Computed values

Ba3P2Se8 [P21/c], interstitial Li, in the growth that favours it most / r²SCAN+rVV10 with HSE06 band edges (remark: further charges may be stable) / formation energy with Fermi level in mid gap: 0.44 eV
15R-SiC [R3m], boron substituting for carbon, site 3a at 0 0 0.05 / r²SCAN with HSE06 band edges (remark: further charges may be stable) / zero phonon line (electron capture at charge 0): 1.93 eV / relaxation energy (electron capture at charge 0): 0.26 eV / mean phonon energy (electron capture at charge 0): 91 meV / lower bound on the Huang Rhys factor (electron capture at charge 0): 2.8 / classical barrier to nonradiative capture (electron capture at charge 0): 2.73 eV / emission peak if radiative (electron capture at charge 0): 1.67 eV